At the revTPSS level, MnSiCO [Cm] shows a hole mass (harmonic mean over directions) of 1.136 m_e and a largest spin moment on one atom of 4.151 μB. At the PBE level, KBiTi2O6 [Pmm2] (on the lattice of KBiHf2O6) (remark: doubtful) shows a hole mass (harmonic mean over directions) of 2.083 m_e. According to PBEsol, cubic LaScAl$_{2}$O$_{6}$ [Fm$\bar{3}$m] has a hole mass (harmonic mean over directions) of 0.694 m_e, a shear modulus (Hill average) of 140.6 GPa, a Young's modulus (Hill average) of 345.6 GPa, an elastic constant C11 of 386.2 GPa and an elastic constant C12 of 125.3 GPa. According to r2SCAN, La2ScGaO6 [P4/mmm] has a hole mass (harmonic mean over directions) of 0.794 m_e. According to PBE, half-Heusler TaFeSb has a hole mass (harmonic mean over directions) of 0.959 m_e. According to LAK, tetragonal ScTaO$_{4}$ [P$\bar{4}$m2] has a hole mass (harmonic mean over directions) of 1.201 m_e. According to PBEsol, tetragonal Ca$_{2}$ScNbO$_{6}$ [P4/mmm] (remark: doubtful) has a hole mass (harmonic mean over directions) of 0.713 m_e. According to PBE, monoclinic Bi$_{2}$ZrWO$_{8}$ [C2] (+2.4% equibiaxial strain in (010), other strain components zero) has a hole mass (harmonic mean over directions) of 0.816 m_e.